Simulation summary

monoclinic HfO$_{2}$ (No. 14), Nb-on-Hf substitution paired with a F-on-O substitution, charge 0, spin 1, on the O site with 3 Hf at a mean 2.08 Å, about C1 symmetry, nucleus: O with 3 Hf at 2.12 to 2.22 Å and 1 Nb at 2.17 Å, 2.17 Å from the atom with the most spin | hybrid DFT (HSE06) | isotropic hyperfine parameter a for ¹⁷O 2.30 MHz | ¹⁷O anisotropic HFCC A$_{aniso}$ (A∥ = A$_{iso}$ + 2A_aniso) 1.52 MHz | ¹⁷O nuclear quadrupole coupling e²Qq/h -1.32 MHz | EFG asymmetry parameter η 0.35 | site spin magnetisation (Voronoi-cell integration) 0.058 electrons | net s-electron spin within the atom's projector augmented-wave sphere -0.001 electrons